Q: What does HSE06 ΔSCF on r²SCAN geometries give for an In atom (neighbours O at 2.05, 2.09, 2.11, 2.13 and 2.16 Å; nearest metal Zn at 3.07 Å; 2.3 Å from the defect) at an O vacancy (charge +2; the missing O was bonded to 3 In and 1 Ga; nearest metals In at 2.2 Å, In at 2.3 Å, Ga at 2.3 Å, In at 2.7 Å and In at 3.4 Å) in a-InGaZnO₄ (cooling rate 270 K/ps) (remark: not checked against measurements; a learned potential made the glass; the structure isn't a minimum in HSE06; without the cell's charged background, about 0.2 eV higher per unit of positive charge)?
A: The core-level In 3d binding-energy shift (relative to its element's mean in the defect-free film) is 0.20 eV.